We ran vdW-DF-cx on PtCoSTe in R3m, no. 160 and found that its theoretical energy band gap is 0.00 eV.
When SnMoS4 in P2/m, no. 10 is calculated with DFT-LDA, the near-Fermi-level density of states (DOS, window half-width ≈ 0.2 eV) is 0.404 states/eV per atom.
When Na4CuO3 in Cc, no. 9 is calculated with DFT-LDA, the formation energy is -1.23 eV/atom.
We ran PET-OMat-S+D3(BJ) (machine-learned potential) on YSc2Al3N6 in Cm, no. 8 and found that its formation energy is -1.53 eV/atom.
We ran MACE-MPA-0 (machine-learned potential) on an ultrathin sheet of LaI2 (+0.8% equibiaxial in-plane strain) and found that its strain energy is 1.229 meV/atom and its mean in-plane stress (σxx + σyy)/2 (negative in compression) is 0.466 N/m.
We ran HSE06 hybrid DFT on Sr2CrPbO6 in Fm-3m, no. 225 and found that its theoretical energy band gap is 0.00 eV.
When MnCoB2 in Pmn21, no. 31 (ε_[100] = -0.5%, uniaxial) is calculated with DFT (PBEsol), the near-Fermi-level density of states (DOS, window half-width ≈ 0.2 eV) is 0.522 states/eV per atom, the spin polarisation of the electronic states near the Fermi level is -44.65 %, the maximum local spin moment is 1.656 Bohr magnetons, the strain energy is 0.237 meV/atom and the uniaxial stress (tension positive) is -1.821 GPa.
We ran DFT-LDA on YIn3O6 in R3, no. 146 (remark: doubtful) and found that its hole conductivity effective mass (directional harmonic mean) is 3.019 m₀.
We ran DFT (PBE) on Na2SiMoO6 in R3, no. 146 (lattice parameters set to Na2TiMoO6 values) and found that its theoretical energy band gap is 1.50 eV.
We ran PBE+D3(BJ) on ordered WS0.5Se1.5 in C2/m, no. 12 (+3% (100) biaxial strain, out-of-plane dimension fixed) and found that its strain energy is 24.98 meV/atom and its average in-plane stress (σxx + σyy)/2 (tensile > 0) is 6.732 GPa.
When Hf2TaC3 in C2/m (C2/m order with 44% unlike pairs) is calculated with DFT-LDA, the near-Fermi-level density of states (DOS, window half-width ≈ 0.4 eV) is 0.230 states/eV per atom.
We ran CHGNet 0.3.0 (machine-learned potential) on an ultrathin sheet of ordered Hf0.5Ti0.5Se2 (+0.75% equibiaxial in-plane strain) and found that its strain energy is 0.389 meV/atom and its mean in-plane stress (σxx + σyy)/2 (negative in compression) is 0.217 N/m.
We ran MACE-MPA-0 (machine-learned potential) on ordered Hf0.4Zr0.6Se2 in R-3m, no. 166 and found that its bulk modulus K is 84 GPa.
When Ba2LaPO6 in Fm-3m, no. 225 is calculated with DFT (PBEsol), the wavenumber of the lowest-lying optical phonon at the Brillouin zone centre (negative if imaginary) is 116.1 cm⁻¹.
When HfS2 in Pa-3, no. 205 is calculated with PBE+D3(BJ), the volume per atom is 20.3 Å3/atom.
We ran DFT (PBEsol) on face-centered cubic Rh and found that its θD from the mean sound velocity is 511.4 K. In experiments on it, the Debye temperature is 480 K (0 K).